DFT results

At the r2SCAN + T-matrix and Boltzmann transport level, Re on C's site in 4H-SiC (P63mc) (4H polytype, quasi-cubic (k) C site, charge +1, 2 unpaired electrons, Re relaxed off the site, no free-carrier scattering, 1e20 defects/cm³, 300 K, relaxation-time approximation) (remark: this method missed its lab check on dopants that give free carriers; the defect's scattering is probably a little low; leaves out scattering by the defect's spin or reorientation) shows a frequency up to which the spectral thermal conductivity integrates to 50% of κ_lat of 2.6 THz and a phonon mean free path (MFP) at which cumulative κ reaches 50% of the total of 160 nm.